Computed values

[rVV10] orthorhombic GaSF (Pnnm), two-dimensional crystal, 1 layer: electron affinity = 5.10 eV